At the DFT (r2SCAN) level, rhombohedral MoCr7 [R-3m, No. 166] shows a plasma energy ħω_p of 2.02 eV, an RMS Fermi velocity of 3.70 ×10⁵ m/s, a λ × ρ0 of 49.0 ×10⁻¹⁶ Ω m², a minimum plasma frequency of 1.99 eV, a plasma frequency along the direction where it is highest of 2.04 eV and a ρ0λ along the best axis of 48.7 ×10⁻¹⁶ Ω m².